Computed values

crystal	system	method	remark	apparent activation energy relative to the separated reactants [eV]	activation energy E_a referenced to the adsorbed state [eV]	change in transition-state energy due to the inhibitor (inhibited − uninhibited, most favorable site on each) [eV]	reaction energy from the separated reactants to the adsorbed products [eV]	reaction energy to the fully separated products, referenced to the separated reactants [eV]
amorphous SiO2 surface with an OH density of 4.1 nm⁻²	reaction O-H* + MoOCl4 → O-MoOCl3* + HCl at a full inhibitor layer of ethanol (bound by EtOH + OH* → C2H5O* + H2O; 3.4 per nm²), surface cell area 1.45 nm²	optB88-vdW//r2SCAN+rVV10	not checked against measurements; one patch of a glass that a learned potential made; the slab has a lower form	1.05	1.91	1.47	0.54	0.20